Simulation summary

GeAsSe in Pnna, copper interstitial (Cuᵢ), chemical potentials referenced to the elemental phases / DFT-HSE06 (remark: not converged with the cell's size; a lower state may be missing; not checked against measurements) / defect formation energy at the valence band maximum (q = -1): 3.07 eV
tellurantimony (Sb₂Te₃), phosphorus on the antimony site (P_Sb), optimal growth conditions for doping, P at 0 eV and Sb at -0.33 eV on a chemical-potential scale where the pure elements are 0 / r2SCAN+rVV10 with HSE06 band edges (remark: an unsure finite-size correction; not checked against measurements) / defect formation energy at the valence band maximum (q = 0): 0.61 eV / formation energy ΔE_f with the Fermi level at the center of the bandgap: 0.61 eV
tetragonal perovskite BaTiO₃, yttrium on the barium site (Y_Ba), optimal growth conditions for doping, Y at -2.44 eV and Ba at -1.67 eV on a chemical-potential scale where the pure elements are 0 / r2SCAN with HSE06 band edges (remark: the perfect host is probably unstable at 0 K; not checked against measurements) / defect formation energy at the valence band maximum (q = +1): -2.86 eV / formation energy ΔE_f with the Fermi level at the center of the bandgap: -1.21 eV
YAl₃N₄ in Cm, tungsten on the aluminum site (W_Al), ordered compound, not a random alloy, Wyckoff site 2a, 4 × N at d_avg = 1.96 Å, Δμ_i = 0 for every element i (relative to the pure element) / DFT-HSE06 (remark: not converged with the cell's size; a hybrid suits this metal reservoir poorly; not checked against measurements) / defect formation energy at the valence band maximum (q = 0): 4.70 eV